Simulation summary

VNiRuIr [#47], 193Ir Mössbauer spectrum by r²SCAN -> nuclear quadrupole splitting of Ir 1.90 mm/s, V_zz(Ir) 12.3 ×10²¹ V/m², EFG asymmetry parameter η at the Ir site 0.18
Y3IrPt2In2Sn [Amm2], 193Ir Mössbauer spectrum by r²SCAN -> nuclear quadrupole splitting of Ir 2.77 mm/s, V_zz(Ir) 17.9 ×10²¹ V/m², EFG asymmetry parameter η at the Ir site 0.03
Nb3Ru3Ir2 [#47], 193Ir Mössbauer spectrum by r²SCAN -> nuclear quadrupole splitting of Ir 0.60 mm/s, V_zz(Ir) 3.59 ×10²¹ V/m², EFG asymmetry parameter η at the Ir site 0.71
Y2Ir3AuSi4 [P-4m2], 197Au Mössbauer spectrum by r²SCAN -> nuclear quadrupole splitting of Au 0.93 mm/s, V_zz(Au) 8.73 ×10²¹ V/m², EFG asymmetry parameter η at the Au site 0.00
NiPd6Au2 [#12], 197Au Mössbauer spectrum by r²SCAN -> nuclear quadrupole splitting of Au 0.17 mm/s, V_zz(Au) 1.51 ×10²¹ V/m², EFG asymmetry parameter η at the Au site 0.57
AuAlS2 [P2/c], 197Au Mössbauer spectrum by r²SCAN -> nuclear quadrupole splitting of Au -4.01 mm/s, V_zz(Au) -37.7 ×10²¹ V/m², EFG asymmetry parameter η at the Au site 0.15
Sr6RhIr [#12], 193Ir Mössbauer spectrum by r²SCAN+rVV10 -> nuclear quadrupole splitting of Ir 0.43 mm/s, V_zz(Ir) 2.71 ×10²¹ V/m², EFG asymmetry parameter η at the Ir site 0.45
CrCo2Ir [#63], 193Ir Mössbauer spectrum by r²SCAN -> nuclear quadrupole splitting of Ir 1.37 mm/s, V_zz(Ir) 8.86 ×10²¹ V/m², EFG asymmetry parameter η at the Ir site 0.06